Simulation summary

* ordered CsW3Br1.5Cl5.5 in P31c: r2SCAN meta-GGA mean atomic volume 30 Å³ per atom
* Rb2GeSbS4I in P21: r²SCAN+rVV10 mean atomic volume 32 Å³ per atom
* Ti3Ge in Cmcm: r2SCAN meta-GGA density ρ 5.60 g/cc, energy above the lowest-energy combination of other phases 47 meV atom⁻¹, cohesive energy (E_coh) 4.94 eV/atom, density of states at the Fermi level 0.48 per eV per atom
* PaIrSn in F-43m: r2SCAN meta-GGA density ρ 12.55 g/cc, energy above the lowest-energy combination of other phases 0 meV atom⁻¹, cohesive energy (E_coh) 6.35 eV/atom
* PbSnO2 in P4mm: Meep, on r²SCAN with the gap of HSE06 WGP extinction ratio at 248 nm 40.7 dB, 248 nm transmittance as a wire-grid polarizer 43 %
* Ba2CdAsP in Cmc21: r²SCAN+rVV10 formation energy -1.1 eV/atom
* Pd2AgHg(301) in I4/mmm: r2SCAN meta-GGA workfunction 4.5 eV
* GaAsHCl in P3m1: r²SCAN+rVV10 net magnetization 0.0 μ_B/atom
* TaNb2Re in Fm-3m: r2SCAN meta-GGA net magnetization 0.0 μ_B/atom
* Li4CuZnSi2 in P-4m2: r2SCAN meta-GGA ΔR between polarizations at 633 nm 0 points, imaginary part of the interband dielectric function averaged over 800–2500 nm 9.8, volume-normalized absorption cross-section of a small spherical particle in water, averaged over λ = 700–1350 nm 22.6 μm² per μm³, volume-normalized absorption cross-section of a small spherical particle in water, averaged over λ = 400–700 nm 4.5 μm² per μm³
* TaTe in P-6m2: r2SCAN meta-GGA net magnetization 0.0 μ_B/atom
* CsYCd2Te4 in C2/m: r²SCAN+rVV10 mean atomic volume 37 Å³ per atom